First-principles data

LDA run on TaRbOI4 (C2, monoclinic) (remark: doubtful) finished: volume per atom = 30.8 Å3/atom
PET-MAD-S 1.6 (machine-learned potential) run on Cu2InAlS3Se (P1) finished: bulk modulus K = 71 GPa